Calculated properties

Formula, Symmetry, Case, Functional, Remark, Result
Mg₃SSe₂, "Immm, No. 71", P = 2.5 GPa, r2SCAN meta-GGA, -, maximum distance from S to its first-shell neighbors 2.661 Å; ΔV/V0 -3.232 %
Sc₂SSe₂, "Immm, No. 71", +3% (001) biaxial strain, r2SCAN meta-GGA, -, maximum distance from S to its first-shell neighbors 2.633 Å; ε⊥ (normal to the (001) plane) -1.718 %
HfS₃, "P2₁/m, No. 11", +3% axial strain in the [100] direction, HSE06+D3, -, maximum distance from S to its first-shell neighbors 2.754 Å; mean ε_trans -0.389 %
Sr₂HfS₄, "Pbam, No. 55", -0.5% axial strain in the [010] direction, r2SCAN meta-GGA, -, maximum distance from S to its first-shell neighbors 2.638 Å; mean ε_trans 0.153 %
ordered Hf₀.₅Zr₀.₅S₁.₅Se₀.₅, "Pm, No. 6", -2% axial strain in the [001] direction, HSE06+D3, -, maximum distance from S to its first-shell neighbors 2.558 Å; mean ε_trans 0.330 %
Ag₃PS₄, "Pmn2₁, No. 31", +1% (100) biaxial strain, r2SCAN meta-GGA, -, maximum distance from S to its first-shell neighbors 2.073 Å; ε⊥ (normal to the (100) plane) -1.108 %
ordered CdBeS₁.₅Se₀.₅, "Amm2, No. 38", P = 5 GPa, r2SCAN meta-GGA, -, maximum distance from S to its first-shell neighbors 2.125 Å; ΔV/V0 -5.977 %
CoAsS, "Pmn2₁, No. 31", -, r2SCAN meta-GGA, -, maximum distance from S to its first-shell neighbors 2.326 Å
ordered BaS₀.₂Se₀.₈, "Immm, No. 71", +0.8% axial strain in the [010] direction, r2SCAN meta-GGA, -, maximum distance from S to its first-shell neighbors 3.330 Å; mean ε_trans -0.110 %
BaCu₂GeS₃Se, "P1, No. 1", +2% (100) biaxial strain, r2SCAN meta-GGA, -, maximum distance from S to its first-shell neighbors 2.478 Å; ε⊥ (normal to the (100) plane) -1.619 %
Sb₄O₂S₂TeSe, "Cm, No. 8", -2% axial strain in the [010] direction, r²SCAN+D3(BJ), -, maximum distance from S to its first-shell neighbors 2.439 Å; mean ε_trans 0.366 %
ordered CuGaSe₁.₅S₀.₅, "C2, No. 5", -, HSE06 hybrid DFT, doubtful: two programs disagree under PBEsol, maximum distance from S to its first-shell neighbors 2.318 Å